Simulation summary

hybrid DFT (HSE06) gives a nearest-neighbor N_O–Sc_Zr pair in baddeleyite (ZrO2) (charge -1, spin 1/2, on the O site with 4 Zr at a mean 2.21 Å, about C1 symmetry, nucleus: O with 3 Zr at 2.13 to 2.25 Å and 1 Sc at 2.20 Å, 2.75 Å from the atom with the most spin) (remark: this charge is never the stable one) a principal ¹⁷O hyperfine value (smallest in size) of -4.63 MHz, a principal ¹⁷O hyperfine value (middle in size) of -4.75 MHz, a principal ¹⁷O hyperfine value (largest in size) of -19.7 MHz and a core-polarization part of the isotropic ¹⁷O hyperfine coupling of 3.90 MHz.